Calculated properties

[r²SCAN] B4Pd5Pt [C2]: enthalpy of formation = -0.2 eV per atom
[GW (G0W0@HSE06)] Ca2O3S3Ti2 [Fmm2]: calculated band-gap energy = 2.3 eV
[r²SCAN] TiCo2Al3 [P4/mmm], neutral Ti-on-Co antisite, 24-atom cell: density of electronic states g(E) within roughly 0.4 eV on either side of the Fermi level = 0.628 states/eV per atom
[r²SCAN] La2AgAl7 [P-4m2], neutral La-on-Al antisite (site 2 of 5), 40-atom cell: density of electronic states g(E) within roughly 0.4 eV on either side of the Fermi level = 0.380 states/eV per atom
[HISS] ordered AlP0.2Sb0.8 [R3m], (11-20) slab, t_film = 8.5 Å: calculated band-gap energy = 1.6 eV
[HSE] Ag7Zn2Ga2 [Imm2], (010) surface, 11.7 Å film: density of electronic states g(E) within roughly 0.2 eV on either side of the Fermi level = 0.241 states/eV per atom
[HSE] C2GeInSc4 [P-6m2], neutral antisite Sc on the Ge sublattice, 32-atom supercell, elemental reference states (remark: doubtful: it includes the strain energy of another functional's geometry): energy of formation = 2.0 eV
[HSE] Au3Ag [Cmmm]: volume = 18 A^3/atom
[HSEsol] Hf2Rh3Zr3 [Immm], (100) slab, t_film = 5.1 Å (remark: doubtful: it includes the strain energy of another functional's geometry): surface energy σ = 2.4 J m-2
[SOGGA] Co3Pt2Rh [P-3m1] (remark: doubtful: it includes the strain energy of another functional's geometry): enthalpy of formation = 0.0 eV per atom
[r²SCAN] GaHgITe, neutral antisite Ga on the Te sublattice in a sheet, 36-atom simulation cell: total spin magnetic moment of the cell = 1 Bohr magnetons, largest local spin magnetic moment μ_spin = 0.127 Bohr magnetons
[GGA-PBEsol] AuTiZn2 [Fm-3m]: bulk modulus K = 142 GPa
[TM] CuO [P4/nmm]: density of electronic states g(E) within roughly 0.4 eV on either side of the Fermi level = 0.480 states/eV per atom
[r²SCAN] LaZnAl [Imm2], neutral La vacancy (site 1 of 2), 24-atom cell: mean radial displacement of the defect's first coordination shell (positive outward) = -0.044 Å, maximum host-atom displacement = 0.169 Å
[GGA-PBEsol] Ca2NH [Fd-3m]: longitudinal sound velocity v_l (polycrystalline) = 6.778 km s⁻¹, speed of sound (shear waves, polycrystal) = 4.125 km s⁻¹, Debye temperature derived from elastic moduli = 543.8 K
[TM] Sc3PTe [P21/m], (010) surface, 3.9 Å film (remark: doubtful: it includes the strain energy of another functional's geometry): surface energy σ = 1.3 J m-2
[vdW-DF3-opt2] Zr6Ru5Pd [Immm], (001) surface, 20.7 Å film (remark: doubtful: it includes the strain energy of another functional's geometry): surface energy σ = 2.2 J m-2
[HSE12s] Fe2MgSc3 [P4/mmm]: density of electronic states g(E) within roughly 0.2 eV on either side of the Fermi level = 0.631 states/eV per atom
[optPBE-vdW] AsScTeY [R3m], (11-20) slab, t_film = 8.0 Å: density of electronic states g(E) within roughly 0.2 eV on either side of the Fermi level = 0.541 states/eV per atom
[PET-OMAD-S (machine-learned potential)] Be2CdSSe2 [Cc]: bulk modulus K = 69 GPa
[TASK] BaSrMgPd [R3m] (remark: doubtful): average Fermi velocity = 3.887 10⁵ m/s
[HSE] Li2ZrO3 [Cmmm], (100) surface, 8.4 Å film: average nearest-neighbour interatomic distance = 1.957 Å, film thickness measured between the outermost atomic centers = 6.567 Å, minimum distance between any two atoms = 1.894 Å
[PET-OMat-S (machine-learned potential)] SrPd2Ga [P63/mmc], neutral Sr vacancy, 32-atom cell, from the pure elements: energy of formation = 2.9 eV
[v2-sregTM] AsFeTe [P21/c], (010) slab, t_film = 9.1 Å: valence band maximum below the vacuum level = 5.1 eV
[GGA-PBEsol] CaIn4Mg6 [P-6m2], neutral vacancy on the Mg sublattice (11-fold site), 33-atom simulation cell: density of electronic states g(E) within roughly 0.4 eV on either side of the Fermi level = 0.386 states/eV per atom
[r²SCAN-L] Ga2NV3 [P4132], P on the N site, sublattice concentration 1/4: density of electronic states g(E) within roughly 0.4 eV on either side of the Fermi level = 0.659 states/eV per atom
[HSE] Ag2SnSeTe2 [Cmc21]: electron effective mass = 0.08 m_0
[r²SCAN] Co16NbTi [C2/m] (remark: doubtful): magnetic moment = 1.4 Bohr magnetons per atom
[GGA-PBEsol] Co4FePtNi12 [P-1]: density of electronic states g(E) within roughly 0.4 eV on either side of the Fermi level = 1.218 states/eV per atom, spin polarisation of the electronic states near the Fermi level = -63.37 %, largest local spin magnetic moment μ_spin = 2.723 Bohr magnetons, excess enthalpy over a mechanical mixture of C2/m Co2FeNi6 and C2/m Co2PtNi6 = 2.798 meV/atom
[HSE] ferroelectric LiNbO3, Cu on the Li site, sublattice concentration 1/8: calculated maximum gap around the Fermi energy = 2.817 eV, calculated highest occupied to lowest unoccupied eigenvalue gap = 2.817 eV [measured: undoped LiNbO3 (R3c): optical gap 3.7 eV (298 K)]
[SCAN] NbSn5 [Pmma], neutral O in an interstitial position, 24-atom cell, Sn-rich growth conditions (remark: doubtful: it includes the strain energy of another functional's geometry): energy of formation = -2.0 eV
[r²SCAN] Mn5ZnGa2 [I4/mmm] (remark: doubtful): enthalpy of formation = -0.1 eV per atom